Simulation summary

MACE-MPA-0 (machine-learned potential) gives the neutral V_Pt defect (site 1 of 4) in Ag1 Pt9 Ta2 (space group P4/mmm, #123) (relative to the pure elements, supercell of 24 atoms) an E_f of 1.30 eV.